GGA-PBEsol predicts that triclinic CsKBi2O5 (P1, #1) (remark: doubtful) has a density of 5.480 g/cc, a mean NN distance of 2.240 Å, an a-axis length of 5.870 Å, a lattice parameter b of 6.563 Å, a c-axis lattice parameter of 6.579 Å and a mean bond length at the Cs site for 6-fold coordination of 3.186 Å.
GGA-PBEsol predicts that monoclinic AgAu5Zn4 (C2/m, #12) has a density of 14.36 g/cc, a mean NN distance of 2.684 Å, an a-axis length of 4.620 Å, a lattice parameter b of 14.89 Å, a c-axis lattice parameter of 4.604 Å and a ∠(a, c) of the conventional cell of 98.77 degrees.
GGA-PBEsol gives Ca3Bi2 (P-3m1) a density of 5.292 g/cc, a mean NN distance of 3.203 Å, an a-axis length of 5.309 Å, a c-axis lattice parameter of 6.919 Å and a mean first-shell distance ⟨R⟩ for the Ca site of 3.595 Å.
r2SCAN meta-GGA gives orthorhombic ZrPd2Al (Immm, #71) a density of 8.288 g/cc, a mean NN distance of 2.719 Å and a mean bond length at the Pd site for 8-fold coordination of 2.784 Å.
GGA-PBEsol gives monoclinic AuSb (P2_1/m, #11) a density of 12.09 g/cc, a mean NN distance of 2.805 Å, an a-axis length of 4.192 Å, a lattice parameter b of 3.881 Å, a c-axis lattice parameter of 5.603 Å and a ∠(a, c) of the conventional cell of 106.2 degrees.
r2SCAN meta-GGA predicts that triclinic Sc8CoIr (P-1, #2) has a density of 4.760 g/cc, a mean NN distance of 2.722 Å, an a-axis length of 5.935 Å, a lattice parameter b of 5.939 Å, a c-axis lattice parameter of 6.540 Å and a mean bond length at the Co site for 8-fold coordination of 2.721 Å.
HSE06 hybrid DFT predicts that BeCuAuSiSe4 (I-4) has a density of 6.051 g/cc, a mean NN distance of 2.342 Å, an a-axis length of 5.346 Å, a c-axis lattice parameter of 11.78 Å, a mean bond length at the Cu site for 4-fold coordination of 2.437 Å and a mean bond length at the Au site for 4-fold coordination of 2.573 Å.
GGA-PBEsol gives orthorhombic Ca2MgS3 (Immm, #71) a density of 2.679 g/cc, a mean NN distance of 2.694 Å, an a-axis length of 3.868 Å, a lattice parameter b of 5.538 Å, a c-axis lattice parameter of 11.61 Å and an average distance from the S site to its 6 nearest neighbors of 2.748 Å.
r2SCAN meta-GGA predicts that tetragonal Ca2AuPd (P4/mmm, #123) has a density of 7.031 g/cc, a mean NN distance of 3.087 Å, an a-axis length of 5.022 Å, a c-axis lattice parameter of 3.592 Å and an average distance from the Pd site to its 8 nearest neighbors of 3.087 Å.
HSE06 hybrid DFT gives monoclinic Ba2Cu3AgO4 (C2/m, #12) a density of 6.141 g/cc, a mean NN distance of 2.004 Å, an a-axis length of 11.56 Å, a lattice parameter b of 5.703 Å, a c-axis lattice parameter of 5.934 Å and a ∠(a, c) of the conventional cell of 118.3 degrees.
In the lab, CsN3 (I4/mcm) shows a density of 3.5 g/cm³ (approximate). HSE06 hybrid DFT gives tetragonal CsN3 (P4/mmm, #123) a density of 3.100 g/cc, a mean NN distance of 1.712 Å, an a-axis length of 4.050 Å, a c-axis lattice parameter of 5.712 Å and an average distance from the Cs site to its 8 nearest neighbors of 3.320 Å.
r2SCAN meta-GGA gives orthorhombic CuAg2 (Fmmm, #69) (remark: doubtful: the cells may differ in a second way, such as a distortion that only some of them made, so their differences needn't come from the stated change) a density of 10.06 g/cc, a mean NN distance of 2.679 Å and a mean bond length at the Cu site for 12-fold coordination of 2.742 Å.